Simulation summary

| Compound | Space group | Case | Theory | Result |
|---|---|---|---|---|
| Co2 Cu2 Ni1 | Imm2, orthorhombic | - | MACE-MPA-0 (machine-learned potential) | G_VRH 81.59 GPa; Young's modulus (Voigt–Reuss–Hill average) 211.7 GPa |
| Ge2 Pd1 Ru1 | P2₁, monoclinic | - | PBEsol | average volume per atom 14 Å^3/atom |
| Ge1 Ni2 | P6₃/mmc, hexagonal | on the lattice of Ni2In | revTPSS | density of states N(E) averaged over approximately E_F ± 0.2 eV 0.790 states/eV per atom; largest on-site spin moment 0.001 μB |
| Al2PAs | R3m | -0.5% biaxial strain in the (0001) plane | HSE06@PBE | theoretical minimum direct band gap 2.982 eV |